DFT results

Cu4InAu3Sn4 [I-42m] / SevenNet-0 (machine-learned potential) / aggregate shear-wave velocity V_S 1.123 km/s / θ_D from elastic constants 138.9 K
Nb2VS3 [No. 155] / PET-OMAD-S (machine-learned potential) / aggregate shear-wave velocity V_S 3.688 km/s / θ_D from elastic constants 502.5 K
SrNbF7 [P21/m] / DFT-PBEsol / aggregate shear-wave velocity V_S 2.470 km/s / θ_D from elastic constants 348.0 K
KNaAu2Se2 [No. 38] / hybrid DFT (HSE06) / aggregate shear-wave velocity V_S 0.939 km/s / θ_D from elastic constants 100.6 K
HfGeSi2O8 [No. 71] / DFT-PBEsol / aggregate shear-wave velocity V_S 4.651 km/s / θ_D from elastic constants 729.8 K
Y4Cu2LiAgC2 [No. 139] / PET-OMAD-S (machine-learned potential) / aggregate shear-wave velocity V_S 2.571 km/s / θ_D from elastic constants 324.2 K
Nb3Co2Al3 [No. 189] / DFT-PBEsol / aggregate shear-wave velocity V_S 3.422 km/s / θ_D from elastic constants 461.2 K
lanthanum chromate(V) (LaCrO4) [No. 88] / DFT (r2SCAN) / aggregate shear-wave velocity V_S 2.903 km/s / θ_D from elastic constants 409.5 K
WRu2Cu [No. 47] / hybrid DFT (HSE06) / aggregate shear-wave velocity V_S 3.039 km/s / θ_D from elastic constants 423.3 K
NaLiMgCl4 [No. 10] / SevenNet-l3i5 (machine-learned potential) / aggregate shear-wave velocity V_S 2.486 km/s / θ_D from elastic constants 291.2 K
Ga2AlPAs2 [No. 156] / DFT-PBEsol / aggregate shear-wave velocity V_S 3.185 km/s / θ_D from elastic constants 376.3 K
Ag3InGa2Te6 [No. 5] / DFT-PBEsol / aggregate shear-wave velocity V_S 1.585 km/s / θ_D from elastic constants 169.2 K
La2Co4Sb3As [Amm2] / SevenNet-0 (machine-learned potential) / aggregate shear-wave velocity V_S 1.672 km/s / θ_D from elastic constants 207.0 K
ScInN2 [No. 10] / DFT (r2SCAN) / aggregate shear-wave velocity V_S 4.294 km/s / θ_D from elastic constants 618.4 K
MgGa2Se2Te2 [No. 5] / BEEF-vdW / aggregate shear-wave velocity V_S 1.930 km/s / θ_D from elastic constants 204.8 K
Ti2Pt2SnSi [No. 115] / DFT-PBEsol / aggregate shear-wave velocity V_S 2.635 km/s / θ_D from elastic constants 335.3 K
SnCSi3 [No. 8] / PET-OMAD-S (machine-learned potential) / aggregate shear-wave velocity V_S 3.762 km/s / θ_D from elastic constants 477.5 K
Ag2CuAuGa8 [No. 139] / PET-OMAD-S (machine-learned potential) / aggregate shear-wave velocity V_S 1.296 km/s / θ_D from elastic constants 167.0 K
Pd6AgAu3Sn2 [Cm] / MACE-MPA-0 (machine-learned potential) / aggregate shear-wave velocity V_S 1.692 km/s / θ_D from elastic constants 220.6 K
TlInPd2F6 [No. 225] / SevenNet-0 (machine-learned potential) / aggregate shear-wave velocity V_S 1.207 km/s / θ_D from elastic constants 161.4 K
ZnCdHg3STe4 [No. 8] / DFT-PBEsol / aggregate shear-wave velocity V_S 1.497 km/s / θ_D from elastic constants 159.3 K
Co3GeAl2 [No. 123] / HSEsol / aggregate shear-wave velocity V_S 3.636 km/s / θ_D from elastic constants 537.5 K
MgCd3S2TeSe [No. 8] / MACE-MPA-0+D3(BJ) (machine-learned potential) / aggregate shear-wave velocity V_S 1.659 km/s / θ_D from elastic constants 184.2 K
Ba2ZnO2BrCl [No. 8] / HISS+SOC / aggregate shear-wave velocity V_S 1.938 km/s / θ_D from elastic constants 223.2 K
MoPt2Ni [No. 123] / hybrid DFT (HSE06) / aggregate shear-wave velocity V_S 2.580 km/s / θ_D from elastic constants 352.7 K
Sn3As2SeS5 [P1] / PET-OMat-S (machine-learned potential) / aggregate shear-wave velocity V_S 1.737 km/s / θ_D from elastic constants 194.3 K
Co2FeGa [No. 123] / hybrid DFT (HSE06) / aggregate shear-wave velocity V_S 3.305 km/s / θ_D from elastic constants 473.8 K
Mn5Pd [No. 123] / DFT-PBEsol (remark: doubtful) / aggregate shear-wave velocity V_S 3.321 km/s / θ_D from elastic constants 485.7 K
Ca2In4S7O [R3m] / DFT-PBEsol / aggregate shear-wave velocity V_S 1.622 km/s / θ_D from elastic constants 193.8 K
LuTaN2O [No. 46] / DFT (r2SCAN) / aggregate shear-wave velocity V_S 3.178 km/s / θ_D from elastic constants 459.8 K
CdMg3ZnS2Te3 [No. 8] / PET-OMAD-S+D3(BJ) (machine-learned potential) / aggregate shear-wave velocity V_S 1.870 km/s / θ_D from elastic constants 209.4 K
Na8Se3S [No. 221] / PET-OMat-S (machine-learned potential) / aggregate shear-wave velocity V_S 2.328 km/s / θ_D from elastic constants 260.1 K